First-principles data

Task: estimate the r2SCAN meta-GGA result for an interstitial fluorine atom next to a magnesium dopant on a silicon site (F_i–Mg_Si) in 4H-silicon carbide (4H polytype, charge 0, Cs symmetry, local vibrational mode: the 2nd highest of 6, mainly a stretch of C-F) (remark: may lie within the host's longitudinal optical band).
Answer: fractional contribution of the defect's fluorine atom to the kinetic energy of the mode 0.39, mode KE fraction on one C (1.45 Å from defect F) 0.34, fractional contribution of the defect's magnesium atom to the kinetic energy of the mode 0.03 and angle between the c axis and the displacement of the defect F atom 4 degrees